r2SCAN+rVV10 gives the reaction Zn* + MoF6(g) → [1 Mo in Zn's place, with 4 F adsorbed]* + ZnF2(g) at a top Zn atom (originally bonded to 3 O) on clean (10-10) facet of wurtzite-structure ZnO (surface unit cell of 1.34 nm²) (remark: not checked against measurements) a ΔE_rxn of the conversion of -1.48 eV.

optB88-vdW//rev-vdW-DF2 predicts that the loss of one H atom from adsorbed Mo(CH2CHCHCH2)2 to the Mo(110) surface, leaving Mo(CH2CHCHCH2)(CH2CHCHCH)* and H* (remark: the same calculation in rev-vdW-DF2 missed its lab check; the barrier may be far too high, as the path may not begin at the reactant's lowest pose) has an Ea from the adsorbed reactant of 0.95 eV.